crystal  symmetry  functional  remark  magnetization M [μB/atom]
tetragonal Sm-Cu-Al compound SmCuAl3  P4/nmm, no. 129  r²SCAN  4f moments left out  0.0